Computed values

HSE run on (0001) BiTa7O19 surface in #188, terminated by a half layer of O, with O beneath, from the bulk band edges finished: ionization energy = 10.18 eV
r2SCAN+rVV10 run on La3InTe6 in Cmc21, (110) surface, ending in Te over La, Te, Te, La, Te, In and LaTe, from the bulk band edges finished: ionization energy = 5.21 eV
r2SCAN+rVV10 run on (001) ordered Mg0.4Cd0.6Te0.2S0.8 surface in #119, terminated by a half layer of Te, with Cd beneath, from the bulk band edges finished: ionization energy = 6.33 eV
HSE run on CuGaAl4Se8 in P-42m, (101) surface, ending in 2 Se over 2 Al, from the bulk band edges finished: ionization energy = 6.10 eV
r²SCAN run on (001) PN2H surface in #19, N-terminated, with H beneath, from the bulk band edges finished: ionization energy = 7.65 eV
HSE run on (111) half-Heusler ThPtSn surface, Sn-terminated, with Pt beneath, from the bulk band edges finished: ionization energy = 4.75 eV
HSE run on (100) Ag2Te4O11 surface in #2, terminated by O (out of AgTeO4), with a half layer of Ag2Te2, O, O, AgTeO3 (out of AgTeO4) and 3 O beneath, from the bulk band edges finished: ionization energy = 6.93 eV
r²SCAN run on (110) CuInSeS surface in #24, Se-terminated, with CuIn beneath, from the bulk band edges finished: ionization energy = 5.07 eV